When oxygen interstitial impurity at the Σ75 asymmetric boundary in bcc tungsten ((3 -4 0)/(2 -11 10), 52.2° misorientation) (site no. 61 of 117 in order of increasing energy from a machine-learning potential, 0.66 solutes per nm²) is calculated with PBEsol (remark: not checked against measurements), the segregation energy from its most stable site in bulk W (negative if bound) is -1.32 eV.